Simulation summary

Task: estimate the DFT (r2SCAN) result for orthorhombic PrV2O6(IO3) (space group Pbcm).
Answer: hole mass (along b) 2.7 m_e, hole mass (along a) 10 m_e and hole mass (along c) 12 m_e

Task: estimate the r2SCAN+U result for tetragonal CaMn2O4 (space group I4_1/a).
Answer: hole mass (in the ab plane) 2.3 m_e and hole mass (along c) 3.1 m_e

Q: What does r2SCAN+rVV10 give for Rb3NaBr4 (space group Cmmm)?
A: The hole mass (along a) is 3.1 m_e, the hole mass (along c) is 3.2 m_e and the hole mass (along b) is 3.2 m_e.

Q: What does r2SCAN+rVV10 give for Sc2I2Cl (space group C2/m)?
A: The hole mass (at 4° from the normal to the ab plane) is 1.6 m_e, the hole mass (along b) is 3.1 m_e and the hole mass (at 4° from a) is 7.5 m_e.

Task: estimate the DFT (r2SCAN) result for rhombohedral LiBiSe2 (space group R-3m).
Answer: hole mass (in the ab plane) 1.2 m_e and hole mass (along c) 0.58 m_e

Q: What does r2SCAN+rVV10 give for tetragonal CeTeCl (space group P4/nmm)?
A: The hole mass (in the ab plane) is 3.0 m_e.

Task: estimate the r2SCAN+rVV10 result for orthorhombic Ba3PuSe7 (space group Imm2).
Answer: hole mass (along b) 0.61 m_e, hole mass (along a) 1.8 m_e and hole mass (along c) 3.6 m_e

Q: What does r2SCAN+U give for trigonal BaMn(SO4)2 (space group P321)?
A: The hole mass (in the ab plane) is 16 m_e and the hole mass (along c) is 9.4 m_e.